Simulation summary

## theta-aluminium oxide, diffusion of O-site S via O vacancies, path: the lowest for long-range travel along one line, charge +2
HSE06 hybrid DFT results
remark: a rival form or path lies close; not checked against measurements
migration volume (positive if pressure raises the barrier): -4.4 Å³
strain derivative of the migration barrier for biaxial strain in the (001) plane (tensile positive): 205 meV/%
strain sensitivity of the diffusion (migration) barrier, ∂Em/∂ε, uniaxial stress along [100], tension positive: 232 meV/%